Al₃Zr₃N [Fd3̄m], (100) face / DFT-r2SCAN / surface energy 1.97 J/m²
SnZn₇Tl₂₄Cl₄₀ [I4̄m2], (112) face / DFT-r2SCAN (remark: perhaps lowered by a distortion) / surface energy 0.14 J/m²
SrCaCrNbO6 [Pc], (111) surface / DFT-PBEsol / surface energy 1.38 J/m²
ZnBeGe2N4 [Pc], (100) surface / DFT-r2SCAN / surface energy 1.94 J/m²
Ag3BiTe4 [R3m], (01-15) surface / r2SCAN+rVV10 (remark: perhaps lowered by a distortion) / surface energy 0.30 J/m²
Pb₃TlY₂ [Cmmm], (151) face / DFT-r2SCAN / surface energy 0.63 J/m²
WFeN₂ [P6₃/mmc], (0001) face / DFT-r2SCAN / surface energy 2.19 J/m²
VY₆O₁₂ [R3̄], (213̄1) face / DFT-r2SCAN / surface energy 0.67 J/m²
Zr₂N [P4₂/mnm], (221) face / DFT-r2SCAN / surface energy 2.23 J/m²
HgAg₂GeO₄ [Fmm2], (100) face / DFT-r2SCAN / surface energy 0.45 J/m²
Zn₃IrBa [Imma], (110) face / r2SCAN+rVV10 (remark: perhaps lowered by a distortion) / surface energy 1.19 J/m²
Zn3Se2S [Cc], (101) surface / DFT-r2SCAN / surface energy 0.46 J/m²
Nb10Ge7 [P-31m], (11-22) surface / DFT-r2SCAN / surface energy 1.91 J/m²
CdAgTlTe₃ [Cm], (512̄) face / r2SCAN+rVV10 / surface energy 0.35 J/m²
Ni₅B₂ [C2/c], (113̄) face, spin-restricted / DFT-PBEsol / surface energy 2.80 J/m²
Ti₂Ge [P6₃/mmc], (112̄0) face / DFT-r2SCAN / surface energy 1.74 J/m²